We ran r2SCAN-D4//ωB97X-D3(BJ) on the gas-phase dissociative electron attachment e⁻ + CoH2F → CoH2 + F⁻ (remark: not checked against measurements; a ground state's spin is unsure; a species has a lower, rearranged form) and found that its thermochemical threshold Eth(0 K) is 0.48 eV.

We ran CCSD(T)//ωB97X-D3(BJ) on the gas-phase ion-pair formation e⁻ + SnMeCl2 → SnMeCl⁺ + Cl⁻ + e⁻ (remark: not checked against measurements) and found that its thermochemical threshold Eth(0 K) is 7.53 eV.

When the gas-phase dissociative ionization e⁻ + Hf(NEt2)3 → Hf(NEt2)2⁺ (rearranged) + NEt2 + 2 e⁻ is calculated with B2GP-PLYP-D3(BJ)//ωB97X-D3(BJ) (remark: not checked against measurements), the thermochemical threshold Eth(0 K) is 9.09 eV.

We ran ωB97M-V//ωB97X-D3(BJ) on the gas-phase ion-pair formation e⁻ + Y(MeCp) → Y⁺ + MeCp⁻ + e⁻ (remark: not checked against measurements; a ground state's spin is unsure; spin-contaminated) and found that its thermochemical threshold Eth(0 K) is 8.54 eV.

We ran r2SCAN-D4//ωB97X-D3(BJ) on the gas-phase dissociative ionization e⁻ + FeCp(SiH3)(CO) → FeCp(CO)⁺ + SiH3 + 2 e⁻ (remark: not checked against measurements; a ground state's spin is unsure) and found that its thermochemical threshold Eth(0 K) is 9.52 eV.

When the ionizing collision of an electron with a free SiOCl molecule producing SiO + Cl⁺ + 2e is calculated with ωB97M-V//ωB97X-D3(BJ) (remark: not checked against measurements), the thermochemical threshold Eth(0 K) is 14.75 eV.

When the ionizing collision of an electron with a free RhOI molecule producing RhO + I⁺ + 2e is calculated with B2GP-PLYP-D3(BJ)//ωB97X-D3(BJ) (remark: not checked against measurements; includes a large, rough spin-orbit shift), the thermochemical threshold Eth(0 K) is 12.68 eV.

We ran ωB97M-V//ωB97X-D3(BJ) on the gas-phase dissociative ionization e⁻ + GeMeEt → GeMe + C2H5⁺ + 2 e⁻ (remark: not checked against measurements) and found that its thermochemical threshold Eth(0 K) is 10.54 eV.